First-principles data

r2SCAN+U gives Ra3Y2Cu2PtO10 in C2/m an average Bader charge of Ra of 1.61 e, an average Bader charge of Y of 2.20 e, an average Bader charge of Cu of 1.05 e, an average Bader charge of Pt of 1.45 e and an average Bader charge of O of -1.28 e.

DFT (r2SCAN) predicts that Ca₄LaZn₅ in P4/mmm has a Re εr at 633 nm wavelength of -4.9 and an optical dielectric constant (imaginary part, 633 nm) of 11.

DFT (r2SCAN) predicts that CrMnCoGa in F4̄3m has a Ga 4s PDOS per atom integrated over occupied states of 1.3, a normalized first moment of the occupied Ga 4s projected density of states about EF of -7.26 eV, a Ga 4p PDOS per atom integrated over occupied states of 2.8 and a normalized first moment of the occupied Ga 4p projected density of states about EF of -3.39 eV.

DFT (r2SCAN) predicts that TaNb₁₄Mo in P4/mmm has a mean imaginary dielectric constant ε₂ due to interband transitions at wavelengths of 800 to 2500 nm of 12.